First-principles data

1. Sr/W co-substituted Pca2₁ Hf<sub>0.5</sub>Zr<sub>0.5</sub>O<sub>2</sub> (Sr on 6.25% of cation sites, W on 6.25% of cation sites), fully relaxed (zero stress), one Hf<sub>14</sub>Zr<sub>14</sub>Sr<sub>2</sub>W<sub>2</sub>O<sub>64</sub> SQS realization, single ferroelectric domain, Voigt axes 1 ∥ long lattice vector and 3 ∥ P counted from fluorite: r2SCAN+rVV10 clamped-ion piezoelectric constant e33 0.62 C/m², internal-strain part of the piezoelectric constant e33 -2.42 C/m², clamped-ion elastic constant C33 433 GPa
2. polar orthorhombic (Pca21) HfO<sub>2</sub> with Ba on 6.25% of the cation sites and compensating vacancies on 3.12% of the O sites, Hf<sub>30</sub>Ba<sub>2</sub>O<sub>62</sub> SQS (one configuration), (111) film, in-plane strain 0% biaxial, single domain, long axis labelled 1, polarization axis labelled 3 with its sense taken from the fluorite parent: r2SCAN+rVV10 clamped-ion piezoelectric constant e33 0.53 C/m², internal-strain part of the piezoelectric constant e33 -2.04 C/m², clamped-ion elastic constant C33 421 GPa
3. Mg/Mo co-substituted Pca2₁ HfO<sub>2</sub> (Mg on 6.25% of cation sites, Mo on 6.25% of cation sites), fully relaxed (zero stress), one Hf<sub>28</sub>Mg<sub>2</sub>Mo<sub>2</sub>O<sub>64</sub> SQS realization, single ferroelectric domain, Voigt axes 1 ∥ long lattice vector and 3 ∥ P counted from fluorite: r2SCAN+rVV10 clamped-ion piezoelectric constant e33 0.60 C/m², internal-strain part of the piezoelectric constant e33 -2.13 C/m², clamped-ion elastic constant C33 450 GPa
4. polar orthorhombic (Pca21) ZrO2 with Ga on 3.12% of the cation sites and V on 3.12% of the cation sites, stress-free, one quasi-random Zr30GaVO64 cell, single domain, axis 1 the long one and 3 along the polarization as counted from fluorite: r2SCAN+rVV10 clamped-ion piezoelectric constant e33 0.63 C/m², internal-strain part of the piezoelectric constant e33 -2.51 C/m², clamped-ion elastic constant C33 430 GPa